DFT results

compound	space group	functional	result
Rb₂Mg(H₂P₂O₇)₂·2H₂O	P-1	DFT-HSE06	calculated least direct gap 7.30 eV; calculated band gap with spin-orbit coupling 7.29 eV
beta-sodium titanium(III) diphosphate	-	r2SCAN+U	mean Bader basin volume (Na) 8.6 Å³; mean Bader basin volume (Ti) 8.3 Å³; mean Bader basin volume (P) 2.8 Å³; mean Bader basin volume (O) 15.8 Å³
Rb₂TlMn₂Cl₇	I4/mmm	r2SCAN+U+rVV10	electron density of states mass 3.5 m_e; effective density of conduction states at 300 K 1.6e+20 per cm³; distance to the next conduction band of its spin 0.00 eV; hole mass 7.0 m_e; hole density of states mass 7.9 m_e; effective density of valence states at 300 K 5.6e+20 per cm³
La3Mg7Cu4	C2/m	DFT-r2SCAN	bulk modulus 49 GPa
TaFeB₃	Cmcm	DFT-r2SCAN	plasma frequency 3.27 eV; rms Fermi velocity 3.49 ×10⁵ m/s; resistivity times mean free path 17.3 ×10⁻¹⁶ Ω m²; lowest plasma frequency 2.76 eV; highest plasma frequency 4.05 eV; resistivity times mean free path along best axis 11.8 ×10⁻¹⁶ Ω m²
PtO₂N₂	R-3m	r2SCAN+rVV10	volume 13.4 Å³/atom
Fe₂Rh₃	I4/mmm	DFT-r2SCAN	mean Bader basin volume (Fe) 10.0 Å³; mean Bader basin volume (Rh) 16.1 Å³
LaPd₄Ga₂Al	R-3m	DFT-r2SCAN	electrons per atom (filled shells, Ga 4s) 1.1; band centre from the Fermi level (filled shells, Ga 4s) -6.95 eV; electrons per atom (filled shells, Ga 4p) 2.2; band centre from the Fermi level (filled shells, Ga 4p) -3.22 eV; electrons per atom (filled shells, Al 3p) 2.0; band centre from the Fermi level (filled shells, Al 3p) -4.58 eV
vacancy-ordered double perovskite cesium titanium(IV) chloride	-	r2SCAN+rVV10	bulk over shear modulus 1.92; longitudinal sound speed 2.85 km/s; transverse sound speed 1.58 km/s; mean sound speed 1.76 km/s; Debye temperature 170 K; minimum lattice thermal conductivity 0.35 W/(m K)
TaW₂	Cmcm	DFT-r2SCAN	electrons per atom (filled shells, Ta 5d) 4.0; band centre from the Fermi level (filled shells, Ta 5d) -2.35 eV; electrons per atom (filled shells, W 5d) 5.0; band centre from the Fermi level (filled shells, W 5d) -2.44 eV
VNi₂Ir₈	C2/m	DFT-r2SCAN	states at the Fermi level 0.91 per eV per atom
Fe₂NiIr	Pmmm	DFT-r2SCAN	energy of formation -0.09 eV/atom
Hf₃NiRh₂Ga₂Al	Amm2	DFT-r2SCAN	field gradient Vzz (Ni) 4.04 ×10²¹ V/m²; field gradient's asymmetry (Ni) 0.25; quadrupole coupling size (Ni) 15.8 MHz; highest NQR line (Ni) 8.00 MHz; field gradient Vzz (Rh) 16.7 ×10²¹ V/m²; field gradient's asymmetry (Rh) 0.18
Fe₂Co	P-3m1	DFT-r2SCAN	net moment 2.44 μB/atom
olivine-type sodium lutetium germanate	-	DFT-r2SCAN	nearest neighbours (Ge–O) 1.73 Å; nearest neighbours (Lu–O) 2.17 Å; nearest neighbours (Na–O) 2.33 Å
K₄SrCl₆	R-3c	DFT-HSE06	calculated band gap 6.45 eV
LaIr₂Ge	I4₁/amd	DFT-r2SCAN	shear modulus 60.6 GPa; Young's modulus 161 GPa; Poisson ratio 0.33; density 12.5 g/cm³; hydrostatic bulk modulus 159 GPa; universal anisotropy index 0.15
HoRuSi	Pnma	DFT-r2SCAN	unscreened plasma energy of free electrons 2.96 eV; least unscreened plasma energy over polarisations 2.06 eV; lowest plasmon 17.74 eV; sunlight absorbed by an opaque piece 49 %; daylight through a 10 nm film 27 %; width of hyperbolic range 0.00 eV
Ni2FeSi	P4/mmm	DFT-r2SCAN	field gradient Vzz (Ni) -3.53 ×10²¹ V/m²; field gradient's asymmetry (Ni) 0.29; quadrupole coupling size (Ni) 13.8 MHz; highest NQR line (Ni) 7.00 MHz; field gradient Vzz (Fe) 2.48 ×10²¹ V/m²; field gradient's asymmetry (Fe) 0.00
C₁₂H₁₂Cl₂CoN₂	P-1	r2SCAN+rVV10	elastic constant (C44) 6.8 GPa; elastic constant (C55) 6.8 GPa; elastic constant (C66) 7.2 GPa; elastic constant (C14) 2.5 GPa; elastic constant (C15) 0.8 GPa; elastic constant (C16) -2.2 GPa
Mg2Pt2Al	Immm	DFT-r2SCAN	states at Fermi level with spin-orbit coupling 0.30 per eV per atom; cohesive energy with spin-orbit coupling 4.35 eV/atom
ScCuAuIn	F-43m	DFT-r2SCAN	elastic constant (C11) 130 GPa; elastic constant (C12) 106 GPa; elastic constant (C44) 64.2 GPa
Au5Zn3	P4/mmm	DFT-r2SCAN	interband ε2 (3 eV) 6.8; interband ε2 (5 eV) 4.3
Ba4Ru3PoO12	C2/m	DFT-r2SCAN	field gradient Vzz (Po) -5.42 ×10²¹ V/m²; field gradient's asymmetry (Po) 0.30
ZnAlSb₂	I-42d	r2SCAN+rVV10	mean Bader charge (Zn) 0.27 e; mean Bader charge (Al) 1.72 e; mean Bader charge (Sb) -1.00 e
NbV₃Ga₂C₂	P3m1	DFT-r2SCAN	plasma frequency 3.84 eV; rms Fermi velocity 3.45 ×10⁵ m/s; resistivity times mean free path 12.8 ×10⁻¹⁶ Ω m²; lowest plasma frequency 2.45 eV; highest plasma frequency 4.37 eV; resistivity times mean free path along best axis 10.3 ×10⁻¹⁶ Ω m²
Li6MnS4	P42/nmc	DFT-r2SCAN	nearest neighbours (Li–S) 2.41 Å; nearest neighbours (Mn–S) 2.42 Å
Rb₂MnSe₃	Cmcm	r2SCAN+rVV10	spin polarisation of current 100 %
La₃Au₅Zn₆	Immm	DFT-r2SCAN	states at the Fermi level 0.46 per eV per atom
BiAuSeS	R3m	r2SCAN+rVV10	mean electron mass 0.25 m_e
HfTaV₂Ge₂	P4mm	DFT-r2SCAN	energy of formation -0.57 eV/atom
Ba₂Co₂Ge₂N	P-1	DFT-r2SCAN	mean Bader basin volume (Ba) 27.2 Å³; mean Bader basin volume (Co) 15.3 Å³; mean Bader basin volume (Ge) 25.7 Å³; mean Bader basin volume (N) 13.7 Å³